Calculated properties

| formula | method | remark | log10 of the forward rate constant in s⁻¹ (200 °C) | log10 of the forward rate constant in s⁻¹ (300 °C) | log10 of the forward rate constant in s⁻¹ (400 °C) | log10 of the backward rate constant in s⁻¹ (300 °C, per site at unit coverages) | log10 of the reaction probability per collision from the gas (300 °C) |
|---|---|---|---|---|---|---|---|
| SiCl₂I₂(a) → SiClI₂(a) + Cl(a) on the (110) face of CsCl-prototype RuSi terminated by both Ru and Si | harmonic transition-state theory on r²SCAN+rVV10//rev-vdW-DF2 | the same calculation in rev-vdW-DF2 missed its lab check on barriers; the path may rise further; it probably has a faster way to split; only an estimate, as no saddle converged; further bonds break past the saddle | 11.5 | 11.6 | 11.7 | 0.5 | 0.0 |